DFT results

When CsRbNaBi (space group P-3m1) is calculated with r2SCAN+rVV10 shifted to the HSE06 gap, the calculated onset energy in excess of the band gap Eg is 0.27 eV, the photon energy hν at the 10 per micron onset of direct absorption is 1.73 eV, the absorption coefficient at 589 nm from direct transitions is 29 per μm and the ideal PCE at 0.5 μm absorber thickness (direct transitions only) is 12.4 %. When LaCo2Al9 (space group P6/mmm) is calculated with DFT-r2SCAN, the nearest-neighbour Co–Al distance is 2.25 Å and the nearest-neighbour La–Al distance is 3.48 Å. When BaPtBiAs (space group Cmcm) is calculated with r2SCAN+rVV10, the ε′(633 nm) is 0.64 and the Im(ε) at 633 nm is 10. We ran DFT-r2SCAN on Hf3NiAl3Si2 (space group P-62m) and found that its average Bader volume per Hf atom is 14.6 Å^3, its average Bader volume per Ni atom is 23.8 Å^3, its average Bader volume per Al atom is 8.7 Å^3 and its average Bader volume per Si atom is 24.9 Å^3.